First-principles data

DFT-r2SCAN run on Si solute at the Σ5(210)[001] STGB in fcc Rh, Rh-site substitution at the site of greatest compression, GB area per solute 0.81 nm² (remark: this method missed its lab check) finished: segregation energy ΔE_seg from a bulk Rh substitutional site (negative if bound) = -0.16 eV
DFT-HSE06 run on CaF2 (Fm-3m), Zr on Ca's site finished: spectral width of the emission at room temperature (h⁺ capture, initial q = +1) = 0.81 eV
ωB97M-V//ωB97X-D3(BJ) run on gaseous InCl(OSiH3), name: chloro(siloxo)indium (remark: not checked against measurements) finished: adiabatic ionisation potential (AIP) = 7.89 eV
r2SCAN-D4//ωB97X-D3(BJ) run on gaseous c-C5F10, name: decafluorocyclopentane (remark: this method's mean absolute error is over its lab check's limit) finished: ionisation energy (vertical) = 11.75 eV, adiabatic electron affinity = 1.01 eV
DFT-HSE06 run on interstitial H near the interface of nitrided SiO2 on the polar faces of 4H-SiC, 4.9 Å into the 4H-SiC from interface 1, the Si face, (0001), of 4H-SiC against nitrided SiO2, bonded to 1 C + 1 Si at charge +1, bonded to 4 Si at charge -1 (remark: one site in one model) finished: net spin moment, q = 0 = 1 μ_B, Q(H) from IAO analysis, charge state 0 = 0.01 e, max. Hirshfeld spin per atom (H, q = 0) = 0.27 μ_B
r2SCAN-D4//ωB97X-D3(BJ) run on gas-phase dissociative electron attachment e⁻ + Hacac → acac + H⁻, parent molecule: acetylacetone (enol), acac: the neutral radical of the acetylacetonato ligand (remark: not checked against measurements) finished: thermodynamic threshold energy at 0 K = 3.29 eV
HSE06//r2SCAN+rVV10 run on initially bare α-quartz SiO2(0001), closed by siloxane bridges, after adsorbing 1.4 HCl per nm², 1.44 nm² cell (remark: a rebuilt layer, which a real surface needn't reach) finished: vacuum potential energy step change from the unmodified surface, relative to the deep-slab potential = -0.23 eV
ωB97M(2)//PBE0-D3(BJ) run on gas-phase reaction Ge(OiPr)4 + NH3 → Ge(NH2)(OiPr)3 + iPrOH (remark: not checked against measurements; the barrier from the reactants' complex may be much higher) finished: ΔH^‡ at 298 K for one step, referenced to isolated reactants = 77.8 kJ/mol
PBEsol + a Boltzmann size-effect model run on YMgCu4 (F-43m), averaged over orientations, single crystal with fully diffuse surfaces (remark: not checked against measurements; its bulk resistivity comes from a calculation that missed its lab check) finished: film resistivity ρ at t = 5 nm, T = 295 K = 25.8 μΩ-cm, film resistivity ρ at t = 10 nm, T = 295 K = 19.6 μΩ-cm, film resistivity ρ at t = 20 nm, T = 295 K = 16.3 μΩ-cm, film resistivity ρ at t = 50 nm, T = 295 K = 14.4 μΩ-cm
rev-vdW-DF2 run on Mo(CH3C(CH2)(CH3)N) adsorbed on Si-terminated Mo5Si3(110) finished: net Bader charge of the adsorbate = -0.50 e, adsorbate-induced work function change, one adsorbate per 1.01 nm² = -0.54 eV, highest harmonic vibrational frequency of the adsorbate = 3012 cm-1
LAK on r2SCAN geometries run on amorphous InGaZnO4 (cooled at 270 K/ps), Zn atom (bonded to 4 O at 1.91 to 2.07 Å), defect-free, quenched sample 2 (remark: such values missed their lab check; a learned potential made the glass; the sign means little, as η is near 1) finished: ⁶⁷Zn C_Q = 23.6 MHz
DFT-r2SCAN run on 4H-SiC (P63mc), Zn on Si's site, on the 2b site with 4 C neighbours at a mean 1.89 Å finished: net atomic charge of Zn from Bader analysis, defect charge state -1 = 0.87 e, net atomic charge of Zn from Bader analysis, defect charge state -2 = 0.86 e
ωB97M-V/C-PCM//B3LYP-D4 with no outer waters run on the aqueous half-reaction [MoOF4(H2O)]⁻ + H⁺ + e⁻ ⇌ [MoF4(OH)(H2O)]⁻ (remark: the same calculation in ωB97M-V/SMD missed its lab check) finished: E° vs SHE = -0.40 V
harmonic transition-state theory on rev-vdW-DF2 run on breakdown of AlH(CH3)2 already adsorbed on Al-terminated θ-CuAl2(001) into co-products AlH(CH3)* and CH3* (remark: this method missed its lab check on barriers) finished: base-10 logarithm of the forward reaction rate constant in s⁻¹ at 200 °C = 9.7, base-10 logarithm of the forward reaction rate constant in s⁻¹ at 300 °C = 10.0, base-10 logarithm of the forward reaction rate constant in s⁻¹ at 400 °C = 10.2, log10 of the reverse reaction rate per site in s⁻¹ at unit coverages and 300 °C = 9.4, log10 of the reaction probability per gas-surface collision at 300 °C = 0.0
rev-vdW-DF2 run on Zn(C2H5)(hfac)/Ru(0001), hfac: hexafluoroacetylacetonate finished: shortest Zn-Ru distance (adsorbate Zn, surface Ru) = 2.71 Å, shortest O-Ru distance (adsorbate O, surface Ru) = 2.08 Å, shortest C-Ru distance (adsorbate C, surface Ru) = 2.18 Å, Zn–C bond distance in the adsorbate = 1.98 Å, longest C-C bond length in the adsorbate = 1.53 Å, largest Zn-O bond length inside the adsorbate = 2.14 Å
RPBE//r2SCAN+rVV10 run on monoclinic HfO2(-111) bearing 2.3 terminal and 2.3 bridging OH groups per nm², after uptake of 4.6 HF per nm², reaction HF(g) → HF(surface, split or whole), surface unit cell of 1.31 nm² (remark: not checked against measurements; a rebuilt layer, which a real surface needn't reach) finished: integral reaction energy at this coverage, averaged from zero coverage = -1.22 eV, ΔEr averaged over the coverage interval starting at 3.1 nm⁻² and ending at this coverage = -1.29 eV